Computed values

RuAl [Pm-3m], dissolved Ag, rich limits set by the pure elements or spontaneous vacancies, ignoring other compounds | r2SCAN meta-GGA (remark: this method missed its lab check; this route is in doubt) | Ru-rich equilibrium activation enthalpy of diffusion via V_Ru, with its most stable site as the zero of energy 3.90 eV | Q (V_Al mechanism, equilibrium, Ru-rich, from the most stable site) 6.88 eV | Q (V_Ru mechanism, equilibrium, Al-rich, from the most stable site) 2.48 eV | Al-rich equilibrium activation enthalpy of diffusion via V_Al, with its most stable site as the zero of energy 11.14 eV